{"compound": "bare Pt(111)", "system": "surface Pt atom (bonded to 9 Pt, and to Co of the adsorbate; level with the adsorbate-free surface's top heavy atom; one of 2 alike) beside the adsorbed product of the step Co(C5H5)(CO)* → Co(C5H5)* + CO* (earlier: CoCp(CO)2 dissociates at its bond to CO), coverage 0.94 per nm²", "method": "RPBE ΔSCF on r²SCAN+rVV10 geometries", "remark": "its lab check passed, but had no case like this; the program warned about the relaxation's electronic state; the product may have lower forms", "E_B(Pt 4f7/2) (E_F = 0, calibrated to one experimental line) [eV]": 71.07, "Pt 4f7/2 chemical shift referenced to the substrate's own Pt 4f7/2 line [eV]": 0.00}